{"compound": "Cs4 Se7 Si4 Te3", "space_group": "#198", "system": "temperature: 150", "method": "r2SCAN+rVV10", "lattice thermal conductivity along the c axis at 150 K (BTE, r2SCAN) [W/(m·K)]": 0.22}
{"compound": "RaIn4Se7", "space_group": "Pc", "system": "temperature: 150", "method": "r2SCAN meta-GGA", "lattice thermal conductivity along the c axis at 150 K (BTE, r2SCAN) [W/(m·K)]": 0.41}